Simulation summary

MnRh2O4 (manganese rhodium oxide) in No. 227 was studied in PBEsol+DMFT at 600 K, where its spectral weight on magnetic ions normalised to the total at the poorer edge of the DMFT energy gap, assigned 0 if there is no gap or a broad band sets it equals 2 % and its mean long-time local moment on manganese in dynamical mean-field theory equals 4.8 μ_B.

Within PBEsol+DMFT at 600 K with a fixed double counting, intermetallic LuScFe3Co in No. 160 (double counting: fixed, kelvin: 600) is found to have a spectral weight on magnetic ions normalised to the total at the poorer edge of the DMFT energy gap, assigned 0 if there is no gap or a broad band sets it of 0.0 %.

BeMnO2 (beryllium manganese oxide) in No. 33 (double counting: following, kelvin: 600) was studied in PBEsol+DMFT at 600 K, where its spectral weight on magnetic ions normalised to the total at the poorer edge of the DMFT energy gap, assigned 0 if there is no gap or a broad band sets it equals 0.0 %.

Within PBEsol+DMFT at 600 K, MnHF in Pmn21 (double counting: following, kelvin: 600) is found to have a spectral weight on magnetic ions normalised to the total at the poorer edge of the DMFT energy gap, assigned 0 if there is no gap or a broad band sets it of 46 %.